Calculated properties

Formula & Case & Theory & Remark & Reaction energy of the conversion [eV] \\
\hline
Cu₂O (111) surface, no adsorbates & reaction Cu* + BBr3(g) → [1 B in Cu's place, with 2 Br adsorbed]* + CuBr(g) at a top Cu atom (originally bonded to 1 O), in-plane supercell area: 1.24 nm2 & r2SCAN+rVV10 & not checked against measurements; another spin state is close in energy; its electronic state is in doubt & -2.77 \\
clean anatase TiO₂(101) & reaction Ti* + 2 BBr3(g) → [2 B in Ti's place, with 2 Br adsorbed]* + TiBr4(g) at a top Ti atom (originally bonded to 5 O), in-plane supercell area: 1.55 nm2 & HSE06-D3(BJ)//r2SCAN+rVV10 & not checked against measurements & -3.07 \\
a-SiO₂ with 1.4 free OH/nm² & reaction Si* + NbCl5(g) → [1 Nb in Si's place, with 1 Cl adsorbed]* + SiCl4(g) at a top Si atom (originally bonded to 4 O), in-plane supercell area: 1.45 nm2 & RPBE//r2SCAN+rVV10 & not checked against measurements; a state may be metastable; one patch of a glass that a learned potential made; the site is in a strained three-membered ring; the surface is metastable, as it has a lower form & 0.11 \\
CuO (111) surface, no adsorbates & reaction Cu* + ZrCl4(g) → [1 Zr in Cu's place, with 2 Cl adsorbed]* + CuCl2(g) at a top Cu atom (originally bonded to 3 O), in-plane supercell area: 1.39 nm2 & r2SCAN+rVV10 & not checked against measurements; a lower magnetic state may exist; r2SCAN+rVV10 distorts this crystal's cell & -1.45 \\
clean (111) surface of bixbyite Y₂O₃ & reaction Y* + In(CH3)3(g) → [1 In in Y's place]* + Y(CH3)3(g) at a top Y atom (originally bonded to 5 O), in-plane supercell area: 1.94 nm2 & RPBE//r2SCAN+rVV10 & not checked against measurements & 4.95 \\